We ran RPBE//r2SCAN+rVV10 on an inhibitor layer of 3-hexyne (bound by hexyne → C6H10*) on disordered RuO₂ on Ru(0001) with an OH density of 3.8 nm⁻² (ruthenium native-oxide model) (cell footprint 1.57 nm²) (remark: r2SCAN+rVV10 missed its lab check on layers' densities and losses; its electronic state is in doubt; one more molecule would fit; one patch of a glass that a learned potential made) and found that its coverage-dependent reaction energy per added molecule (0 to 0.6 molecules per nm²) is -1.93 eV.
We ran rev-vdW-DF2//r2SCAN+rVV10 on the reaction C3H8N* + H2O → NMe3 + OH* at a full inhibitor layer of trimethylamine (bound by NMe3 → C3H8N* + ½ H2; 3.2 per nm²) on bare Ru(0001) surface (cell footprint 1.57 nm²) (remark: r2SCAN+rVV10 missed its lab check on layers' densities and losses; includes a rearrangement of the surface) and found that its activation barrier from the adsorbed state is 0.98 eV.
When the reaction [C6H5O3P]H* + Hf(NMe2)4 → [C6H5O3P]Hf(NMe2)3* + HNMe2 (Hf(NMe2)4 = tetrakis(dimethylamido)hafnium) at a full inhibitor layer of phenylphosphonic acid (bound by PhPO3H2 + OH* → PC6H5O3* + H* + H2O; 3.3 per nm²) on amorphous HfO₂ with 6.7 OH/nm² (at a gas pressure of 10 Pa, in a 1.19 nm² simulation cell) is calculated with transition-state theory on HSE06-D3(BJ)//r2SCAN+rVV10 (remark: not checked against measurements; from a constrained structure, not a true saddle; one patch of a glass that a learned potential made; the top may be a constrained point on the way into the layer; with estimated vibrations), the Arrhenius activation energy E_a with the adsorbed state as initial state, T = 250 °C is 1.22 eV, the log10 of the surface reaction rate constant relative to the adsorbed state, k in s⁻¹, T = 250 °C is -1.9, the base-10 logarithm of the reverse rate coefficient in s⁻¹ at 250 °C is 8.3 and the base-10 logarithm of the reactive sticking coefficient, 250 °C is -11.9.
When the reaction RuCp2 → Ru(C5H5)* + C5H5* (opening one of the surface's Si-N bonds; RuCp2 = bis(cyclopentadienyl)ruthenium) on amorphous Si₃N₄ slab terminated by F (4.3 per nm²) and NH (4.3 per nm²) (cell footprint 1.16 nm²) is calculated with ωB97M-V//r2SCAN+rVV10 (remark: r2SCAN+rVV10 missed its lab check on barriers; a higher saddle may lie on the way; crowded by its periodic images; its edge-sharing tetrahedra may be unusually reactive; one patch of a glass that a learned potential made; the saddle covers only part of the step; the slab has a lower form), the activation barrier from the adsorbed state is 3.13 eV and the apparent activation energy relative to the separated reactants is 2.39 eV.
When the reaction MoOCl4 → MoOCl3* + Cl* (opening one of the surface's Si-Si bonds) on H-passivated Si(110) with a single H bonded to every outermost Si atom (cell footprint 1.25 nm²) is calculated with rev-vdW-DF2//r2SCAN+rVV10 (remark: r2SCAN+rVV10 missed its lab check on barriers; a higher saddle may lie on the way; a spin crossing wasn't calculated; an approximate top, which may be no true saddle; an electron probably moves on adsorption; its electronic state is in doubt), the activation barrier from the adsorbed state is 1.67 eV.
We ran transition-state theory on rev-vdW-DF2//r2SCAN+rVV10 on MoO2Cl2 adsorbed on a full inhibitor layer of (dimethylamino)dimethyl(3,3,3-trifluoropropyl)silane (bound by SiMe2(C2H4CF3)(NMe2) → SiC7H15NF3* + ½ H2; 2.0 per nm²) on bare Mo(110) surface (cell footprint 1.54 nm²) (remark: not checked against measurements; the adsorbed precursor is ionized, so this holds only at about one per cell; with estimated vibrations) and found that its Arrhenius activation energy for molecular desorption (400 °C) is 0.56 eV, its log10 of the rate coefficient for molecular desorption in s⁻¹ at 250 °C is 11.0, its log10 of the rate coefficient for molecular desorption in s⁻¹ at 400 °C is 12.2 and its log10 of the rate coefficient for molecular desorption in s⁻¹ at 550 °C is 13.0.
When the reaction C3H9Si* → CH3* + C2H6Si* at a full inhibitor layer of (dimethylamino)trimethylsilane (bound by SiMe3(NMe2) → SiC3H9* + C2H6N*; 1.2 per nm²) on W(110), with half a layer of O in threefold hollows (2×1) (1.70 nm² cell) is calculated with transition-state theory on optB88-vdW//r2SCAN+rVV10 (remark: r2SCAN+rVV10 missed its lab check on layers' densities and losses; faster ways of decomposing weren't searched; the product can fall back, so it assumes a further step that takes 1 s; the products may lie far above their lowest places; with estimated vibrations), the log10 of the site-normalized net reaction rate in s⁻¹ at 150 °C, with competing channels neglected is -9.4, the log10 of the site-normalized net reaction rate in s⁻¹ at 250 °C, with competing channels neglected is -7.4, the log10 of the site-normalized net reaction rate in s⁻¹ at 350 °C, with competing channels neglected is -6.3 and the log10 of the site-normalized net reaction rate in s⁻¹ at 450 °C, with competing channels neglected is -5.5.
When the reaction Y(MeCp)3 → Y(MeCp)2* + MeCp* (Y(MeCp)3 = tris(methylcyclopentadienyl)yttrium) at a full inhibitor layer of butanethiol (bound by BuSH → C4H9S* + ½ H2; 5.6 per nm²), less one molecule per cell, on clean (100) surface of TiN (at a gas pressure of 10 Pa, in a 1.78 nm² simulation cell) is calculated with transition-state theory on r2SCAN+rVV10 (remark: not checked against measurements; a surface atom is drawn up, over an unknown barrier; from a constrained structure, not a true saddle; its electronic state is in doubt; the final products' energy is unknown; the reference layer relaxed to a lower form; with estimated vibrations), the log10 of the site-normalized net reaction rate in s⁻¹ at 150 °C, with competing channels neglected is -86.8, the log10 of the site-normalized net reaction rate in s⁻¹ at 250 °C, with competing channels neglected is -70.7 and the log10 of the site-normalized net reaction rate in s⁻¹ at 350 °C, with competing channels neglected is -59.7.
We ran transition-state theory on rev-vdW-DF2//r2SCAN+rVV10 on the reaction O-[C5H10F3Si]* + Ru(EtCp)2 → O-Ru(EtCp)* + [C5H10F3Si]EtCp (Ru(EtCp)2 = bis(ethylcyclopentadienyl)ruthenium) at a full inhibitor layer of (dimethylamino)dimethyl(3,3,3-trifluoropropyl)silane (bound by SiMe2(C2H4CF3)(NMe2) + H* → SiC5H10F3* + C2H7N; 2.1 per nm²) on amorphous SiO₂ with 4.1 OH/nm² (at a gas pressure of 10 Pa, in a 1.45 nm² simulation cell) (remark: not checked against measurements; a higher saddle may lie on the way; one patch of a glass that a learned potential made; the slab has a lower form; with estimated vibrations) and found that its log10 of the site-normalized net reaction rate in s⁻¹ at 150 °C, with competing channels neglected is -38.4, its log10 of the site-normalized net reaction rate in s⁻¹ at 250 °C, with competing channels neglected is -30.8 and its log10 of the site-normalized net reaction rate in s⁻¹ at 350 °C, with competing channels neglected is -26.3.
When the reaction Ru(tmm)(CO)3 → C7H5O3Ru* + H* (by C-H scission; Ru(tmm)(CO)3 = tricarbonyl(trimethylenemethane)ruthenium) on bare Cu(110) surface (at a gas pressure of 10 Pa, in a 1.08 nm² simulation cell) is calculated with transition-state theory on optB88-vdW//r2SCAN+rVV10 (remark: r2SCAN+rVV10 missed its lab check on sticking probabilities; a higher saddle may lie on the way; with estimated vibrations), the base-10 logarithm of the reverse rate coefficient in s⁻¹ at 250 °C is 9.1 and the base-10 logarithm of the reactive sticking coefficient, 250 °C is 0.0.
We ran transition-state theory on optB88-vdW//r2SCAN+rVV10 on MoCl5 adsorbed on a full inhibitor layer of ethanol (bound by EtOH + OH* → C2H5O* + H2O; 4.5 per nm²), less one molecule per cell, on hydroxylated m-ZrO₂(1̄11) with 4.5 bridging OH/nm² (at a gas pressure of 10 Pa, in a 1.33 nm² simulation cell) (remark: not checked against measurements; with estimated vibrations) and found that its log10(θ) at adsorption-desorption equilibrium for the intact molecule, 400 °C, reactions ignored is -1.4.
We ran ωB97M-V//r2SCAN+rVV10 on the reaction Si-H* + HfCp(NMe2)3 → Si-NMe2* + HfH(C5H5)(NMe2)2 (HfCp(NMe2)3 = (cyclopentadienyl)tris(dimethylamido)hafnium) on 4H-SiC(0001), with one H on each top Si atom (0.98 nm² cell) (remark: not checked against measurements; on the hexagonally stacked one of this polytype's two terraces) and found that its ΔE, separated reactants → adsorbed products is -0.23 eV, its net reaction energy with reactants and products at infinite separation is 0.57 eV and its desorption energy E_des of the gas-phase product is 0.80 eV.
We ran transition-state theory on optB88-vdW//r2SCAN+rVV10 on the reaction O-H* + Ru(dmpd)2 → O-Ru(dmpd)* + Hdmpd (Ru(dmpd)2 = bis(2,4-dimethylpentadienyl)ruthenium) on amorphous TiO₂ with 4.1 OH/nm² (at a gas pressure of 10 Pa, in a 1.46 nm² simulation cell) (remark: r2SCAN+rVV10 missed its lab check on sticking probabilities; one patch of a glass that a learned potential made) and found that its base-10 logarithm of the reactive sticking coefficient, 250 °C is -0.1.
We ran rev-vdW-DF2//r2SCAN+rVV10 on H2O adsorbed on a full inhibitor layer of 3-hexyne (bound by hexyne → C6H9* + ½ H2; 3.4 per nm²) on bare Co(0001) surface (cell footprint 1.47 nm²) (remark: r2SCAN+rVV10 missed its lab check on layers' densities and losses) and found that its E_ads of the molecule (negative = bound) is -0.19 eV.
We ran transition-state theory on HSE06-D3(BJ)//r2SCAN+rVV10 on the reaction C4H10O3P* + H* → BuPO3H2 at a full inhibitor layer of butylphosphonic acid (bound by BuPO3H2 + OH* → PC4H10O3* + H2O; 1.4 per nm²) on a-WO₃ surface (4.1 OH nm⁻²) representing the native oxide of tungsten (cell footprint 1.46 nm²) (remark: r2SCAN+rVV10 missed its lab check on layers' densities and losses; one patch of a glass that a learned potential made; the reference surface relaxed to a lower form) and found that its Arrhenius activation energy in the forward direction at 250 °C is 0.12 eV, its log10 of the forward rate constant in s⁻¹ at 250 °C is 11.8, its Arrhenius desorption energy E_des of the gaseous product, T = 250 °C is 2.42 eV and its log10(k_des/s⁻¹) of the gaseous product at 250 °C is -2.2.
We ran ωB97M-V//r2SCAN+rVV10 on the reaction MoCp2H2 → MoH(C5H5)2* + H* (MoCp2H2 = bis(cyclopentadienyl)dihydridomolybdenum) on amorphous Ta₂O₅ with 4.7 OH/nm² (cell footprint 1.27 nm²) (remark: not checked against measurements; one patch of a glass that a learned potential made; the slab has a lower form) and found that its ΔE, separated reactants → adsorbed products is -0.42 eV.
When the reaction O-H* + MoCl5 → O-MoCl4* + HCl at a full inhibitor layer of (dimethylamino)trimethylsilane (bound by SiMe3(NMe2) + H* → SiC3H9* + C2H7N; 2.3 per nm²) on rutile SnO₂(110), hydroxylated (terminal OH: 4.7 nm⁻², bridging OH: 4.7 nm⁻²) (at a gas pressure of 10 Pa, in a 1.29 nm² simulation cell) is calculated with transition-state theory on rev-vdW-DF2//r2SCAN+rVV10 (remark: not checked against measurements; a higher saddle may lie on the way; from a constrained structure, not a true saddle; sensitive to the slab's thickness; with estimated vibrations), the log10 of the site-normalized net reaction rate in s⁻¹ at 250 °C, with competing channels neglected is -18.9, the log10 of the site-normalized net reaction rate in s⁻¹ at 400 °C, with competing channels neglected is -14.9 and the log10 of the site-normalized net reaction rate in s⁻¹ at 550 °C, with competing channels neglected is -12.2.
When the reaction O-H* + InMe3 → O-InMe2* + CH4 (InMe3 = trimethylindium) at a full inhibitor layer of (dimethylamino)trimethylsilane (bound by SiMe3(NMe2) + H* → SiC3H9* + C2H7N; 2.7 per nm²) on amorphous Al₂O₃ with 7.2 OH/nm² (at a gas pressure of 10 Pa, in a 1.11 nm² simulation cell) is calculated with transition-state theory on r2SCAN+rVV10 (remark: not checked against measurements; from a constrained structure, not a true saddle; one patch of a glass that a learned potential made; the slab has a lower form; with estimated vibrations), the Arrhenius activation energy E_a with the adsorbed state as initial state, T = 250 °C is 0.86 eV, the log10(A / s⁻¹) for the reaction from the adsorbed state at 250 °C is 11.3, the log10 of the surface reaction rate constant relative to the adsorbed state, k in s⁻¹, T = 250 °C is 3.1, the base-10 logarithm of the reverse rate coefficient in s⁻¹ at 250 °C is -10.6 and the base-10 logarithm of the reactive sticking coefficient, 250 °C is -7.6.
When the reaction HfCl4 → HfCl3* + Cl* at a full inhibitor layer of (dimethylamino)trimethylsilane (bound by SiMe3(NMe2) + H* → SiC3H9* + C2H7N; 2.8 per nm²) on hydroxylated wz-ZnO(0001) slab with a bridging OH surface density of 5.6 nm⁻² (at a gas pressure of 10 Pa, in a 1.44 nm² simulation cell) is calculated with transition-state theory on r2SCAN+rVV10 (remark: not checked against measurements; the polar slab has an unscreened field; with estimated vibrations), the log10(A / s⁻¹) for the reaction from the adsorbed state at 250 °C is 11.3 and the log10 of the surface reaction rate constant relative to the adsorbed state, k in s⁻¹, T = 250 °C is 2.0.
We ran r2SCAN+rVV10 on the reaction MoO2Cl2 → MoO2Cl* + Cl* at a full inhibitor layer of butanethiol (bound by BuSH → C4H9S* + H*; 3.6 per nm²), less one molecule per cell, on bare CoSi2(111), ending in a Si-Co-Si trilayer (1.10 nm² cell) and found that its Bader charge of the reacting Mo atom at the transition state is 1.81 e and its Bader charge of the reacting Cl atom at the transition state is -0.65 e.
When the initial uptake of Mo(CO)6 with no inhibitor on bare Mo(110) versus α-cristobalite SiO2(101) with 4.9 single silanols per nm² (precursor gas at 10 Pa) is calculated with transition-state theory on r2SCAN+rVV10 (no better than guessing on published processes) (remark: this method missed its lab check on sticking probabilities; first steps on ideal surfaces, not a film's selectivity; this approach missed its lab check on selectivity; uptake on Mo(110) may be too high), the log₁₀ of the Mo(110)-to-hydroxylated cristobalite uptake rate ratio at 150 °C is 13.9, the log₁₀ of the Mo(110)-to-hydroxylated cristobalite uptake rate ratio at 250 °C is 11.9 and the log₁₀ of the Mo(110)-to-hydroxylated cristobalite uptake rate ratio at 350 °C is 10.6.
We ran transition-state theory on r2SCAN+rVV10 (no better than guessing on published processes) on the initial uptake of RuO4 with no inhibitor on bare CoSi2(111), ending in a Si-Co-Si trilayer versus amorphous SiO2 with 4.1 OH per nm² (precursor gas at 10 Pa) (remark: this method missed its lab check on sticking probabilities; first steps on ideal surfaces, not a film's selectivity; one patch of a glass that a learned potential made; the limits are for a further step that takes 1 s or no time; the slab has a lower form; this approach missed its lab check on selectivity; uptake on CoSi2(111) may be too high) and found that its lower limit of log10 of the uptake rate on CoSi₂(111) over that on SiO₂ at 150 °C is 11.3, its lower limit of log10 of the uptake rate on CoSi₂(111) over that on SiO₂ at 250 °C is 10.0, its lower limit of log10 of the uptake rate on CoSi₂(111) over that on SiO₂ at 350 °C is 9.1, its upper limit of the common logarithm of the ratio of the uptake rate on the (111) surface of CoSi₂ to that on SiO₂ at 150 °C is 23.4, its upper limit of the common logarithm of the ratio of the uptake rate on the (111) surface of CoSi₂ to that on SiO₂ at 250 °C is 22.0 and its upper limit of the common logarithm of the ratio of the uptake rate on the (111) surface of CoSi₂ to that on SiO₂ at 350 °C is 21.1.
We ran transition-state theory on HSE06-D3(BJ)//r2SCAN+rVV10 on the reaction MoO2Br* + H2 → MoHOBr(OH)* on NH₂/NH₃-terminated AlN(0001) (75%/25% of top-layer Al sites) after N-H* + MoO₂Br₂ → N-MoO₂Br* + HBr (at a gas pressure of 10 Pa, in a 1.00 nm² simulation cell) (remark: not checked against measurements; the adsorbed and transition states count from slightly different forms of the surface; the polar slab has an unscreened field; the precursor's own reaction is doubtful; the reference surface relaxed to a lower form; with estimated vibrations) and found that its log10 of the surface reaction rate constant relative to the adsorbed state, k in s⁻¹, T = 250 °C is -2.8.
We ran r2SCAN+rVV10 on the reaction Ru(tmm)(CO)3 → Ru(tmm)(CO)2* + CO* (Ru(tmm)(CO)3 = tricarbonyl(trimethylenemethane)ruthenium) at a full inhibitor layer of butanethiol (bound by BuSH → C4H9S* + H*; 2.5 per nm²) on clean (100) surface of TiC (cell footprint 1.21 nm²) (remark: not checked against measurements; an unconfirmed saddle) and found that its apparent activation energy relative to the separated reactants is 0.13 eV, its activation barrier from the adsorbed state is 0.76 eV and its change in transition-state energy due to the inhibitor (inhibited − uninhibited, most favorable site on each) is 0.81 eV.
When the initial uptake of tris(acetylacetonato)rhodium with no inhibitor on bare Cu(111) against amorphous Si₃N₄ having 4.3 NH₂ and 4.3 NH sites per nm² (precursor gas at 10 Pa) is calculated with transition-state theory on optB88-vdW//r2SCAN+rVV10 (no better than guessing on published processes) (remark: r2SCAN+rVV10 missed its lab check on sticking probabilities; first steps on ideal surfaces, not a film's selectivity; one patch of a glass that a learned potential made; the slab has a lower form; this approach missed its lab check on selectivity; uptake on Cu(111) may be too high; uptake on Si3N4 may be too low), the log10(R_Cu(111)/R_Si₃N₄) for uptake at 150 °C is 3.6, the log10(R_Cu(111)/R_Si₃N₄) for uptake at 250 °C is 2.7 and the log10(R_Cu(111)/R_Si₃N₄) for uptake at 350 °C is 2.3.